Crystal & System & Functional & Remark & Result \\
\hline
indium vacancy with 3 incorporated hydrogen atoms near the interface of amorphous Al2O3 on amorphous In3GaZn2O8 & 2.3 Å into the amorphous In3GaZn2O8 from interface 1 & TASK & one site in one model; one charge is only metastable; the glass itself may hold the carrier; the same calculation in HSE06 missed its lab check & transition level above valence band of amorphous In3GaZn2O8 (+4/+3) -0.91 eV; transition level above valence band of amorphous In3GaZn2O8 (+3/+2) -0.10 eV; transition level above valence band of amorphous In3GaZn2O8 (+1/0) -0.63 eV \\
a-HfO2/a-In3GaZn2O8 interface with a nearby oxygen vacancy & 6.6 Å into the amorphous In3GaZn2O8 from interface 2, at a site bonded to 1 Ga + 1 In + 1 Zn & HISS & one site in one model; the defect moves or rebonds away from this site; a nearby site is lower; a lower state of another sort isn't counted; not converged with the cell's size; a lower structure may be missing; the same calculation in HSE06 missed its lab check & transition level above valence band of amorphous In3GaZn2O8 (+2/0) 2.14 eV \\